## cubic indium oxide, point defect Te_O, charge +1, spin 1/2, about C1 symmetry, nucleus: Te with 1 O at 2.25 Å and 4 In at 2.55 to 3.06 Å, part of the defect and with the most spin
PBEsol on HSE06 geometries results
remark: this charge is never the stable one; the isotropic part lacks core polarization; in a test radical the isotropic part was over 25% off the all-electron value
isotropic ¹²⁵Te hyperfine coupling a: -1347 MHz
axial ¹²⁵Te hyperfine coupling b (A∥ = a + 2b): -325 MHz